Computed values

- amorphous HfAl2O5, one Ar atom, at one cell's bottleneck, centred 1.09 Å from the nearest atom of the undisturbed glass, closest contact Ar to O 2.43 Å: PBE0-D3(BJ) on r2SCAN+rVV10 geometries (remark: not checked against measurements; a learned potential made the glass; bonds of the glass change; one of the path's saddles is unconfirmed, so the barrier may be too low) E_TS − E_gas for permeation (TS: highest point of the easiest path through the glass, gas: free-gas reference state) 5.38 eV, E_a for diffusion (highest transition state on the easiest route through the glass vs. the most stable site) 3.58 eV
- amorphous La₂Si₂O₇ network, one triplet O2 molecule, at one cell's bottleneck, in a ring of 3 La, 2 Si and 5 O atoms, centred 1.63 Å from the nearest atom of the undisturbed glass, closest contact O to O 2.34 Å: rev-vdW-DF2 on r2SCAN+rVV10 geometries (remark: not checked against measurements; a learned potential made the glass; bonds of the glass change; the search can miss sites where the gas takes an electron or reacts; one of the path's saddles is unconfirmed, so the barrier may be too low; a lower path may be missing) E_TS − E_gas for permeation (TS: highest point of the easiest path through the glass, gas: free-gas reference state) 2.03 eV, E_a for diffusion (highest transition state on the easiest route through the glass vs. the most stable site) 1.57 eV
- amorphous TiSi₂O₆ network, one Kr atom, at one cell's bottleneck, in a ring of 2 Ti, 4 Si and 6 O atoms, centred 1.86 Å from the nearest atom of the undisturbed glass, closest contact Kr to O 2.73 Å: r2SCAN on r2SCAN+rVV10 geometries (remark: not checked against measurements; a learned potential made the glass) E_TS − E_gas for permeation (TS: highest point of the easiest path through the glass, gas: free-gas reference state) 2.29 eV, E_a for diffusion (highest transition state on the easiest route through the glass vs. the most stable site) 2.30 eV
- amorphous Y₂Si₂O₇ network, one Ar atom: r2SCAN+rVV10 (remark: not checked against measurements; a learned potential made the glass; in some cells one of the path's saddles is unconfirmed, so the barrier may be too low, or a lower path may be missing) median permeation activation energy E_P (5 cells, maximum along the most favorable pathway through the glass, measured from the free gas) 3.75 eV, permeation activation energy E_P including zero-point energy (highest point of the easiest path across the glass, gas-phase reference, 5-cell median) 3.78 eV, median diffusion activation energy E_D (5 cells, maximum along the most favourable pathway through the glass, measured from the most stable site) 3.16 eV, ZPVE-corrected diffusion energy barrier (top of the easiest percolation path through the glass, lowest-energy site taken as zero, median over 5 cells) 3.16 eV
- amorphous As₂Se₃ network, one H2 molecule: r2SCAN+rVV10 (remark: not checked against measurements; a learned potential made the glass; in some cells a lower path may be missing, or the top is approximate, as no saddle converged) median permeation activation energy E_P (5 cells, maximum along the most favorable pathway through the glass, measured from the free gas) 0.52 eV, permeation activation energy E_P including zero-point energy (highest point of the easiest path across the glass, gas-phase reference, 5-cell median) 0.61 eV, median diffusion activation energy E_D (5 cells, maximum along the most favourable pathway through the glass, measured from the most stable site) 0.59 eV, ZPVE-corrected diffusion energy barrier (top of the easiest percolation path through the glass, lowest-energy site taken as zero, median over 5 cells) 0.62 eV
- amorphous Zr₂Al₂O₇ network, one Ar atom, at one cell's bottleneck, in a ring of 1 Al, 4 Zr and 5 O atoms, centred 1.73 Å from the nearest atom of the undisturbed glass, closest contact Ar to O 2.38 Å: r2SCAN+rVV10 (remark: not checked against measurements; a learned potential made the glass; bonds of the glass change; a lower path may be missing) E_TS − E_gas for permeation (TS: highest point of the easiest path through the glass, gas: free-gas reference state) 5.23 eV, E_a for diffusion (highest transition state on the easiest route through the glass vs. the most stable site) 3.94 eV, permeation-barrier zero-point correction ΔE_ZPE 0.04 eV
- amorphous Na₂Si₂O₅ network, one H2 molecule, at one cell's bottleneck, in a ring of 2 Na, 5 Si and 7 O atoms, centred 1.1 Å from the nearest atom of the undisturbed glass, closest contact H to O 2.15 Å: r2SCAN on r2SCAN+rVV10 geometries (remark: not checked against measurements; a learned potential made the glass; bonds of the glass change; one of the path's saddles is unconfirmed, so the barrier may be too low) E_TS − E_gas for permeation (TS: highest point of the easiest path through the glass, gas: free-gas reference state) 0.51 eV, E_a for diffusion (highest transition state on the easiest route through the glass vs. the most stable site) 0.56 eV